When an O atom (neighbours Ga at 1.78 Å (which has 4 O), Zn at 1.92 Å (4 O), Zn at 1.94 Å (3 O); 2.42 Å from the defect) at an O vacancy holding two H (charge +1; as two H on metals; the missing O was bonded to 1 In and 3 Zn; nearest metals Zn at 1.8 Å, In at 2.0 Å, Zn at 2.1 Å, Zn at 3.0 Å and Zn at 3.1 Å) in amorphous InGaZnO₄ with a low mass density of 4.75 g cm⁻³ is calculated with r2SCAN (remark: a learned potential made the glass; the structure isn't a minimum in HSE06; this form is never the stable one in HSE06), the ¹⁷O isotropic hfcc is -29.5 MHz, the principal ¹⁷O HFCC (smallest in magnitude) is -8.3 MHz, the principal ¹⁷O hyperfine coupling constant of intermediate magnitude is -8.4 MHz and the largest-magnitude principal value of the ¹⁷O hyperfine tensor is -71.9 MHz.